Simulation summary

Q: What does r2SCANh give for trigonal Si3GeO8 in No. 143 (remark: doubtful: it includes the strain energy of another functional's geometry)?
A: The SiO2–GeO2 mixing energy (P6322 endmembers as reference) is 5.166 meV/atom.

Q: What does LDA give for tetragonal TiNbN2 in No. 141?
A: The DOS within ~0.2 eV of E_F is 0.469 states/eV per atom.

Task: estimate the PBE+D3 result for a nanosheet of monoclinic SnSSe in No. 8 (1 layer).
Answer: reciprocal of the direction-averaged inverse hole effective mass 0.429 m₀

Task: estimate the optB86b-vdW result for the (001) surface plane of cubic PdSbTe in No. 198 (10.0 Å film) (remark: doubtful: it includes the strain energy of another functional's geometry).
Answer: surface energy 0.65 J/m^2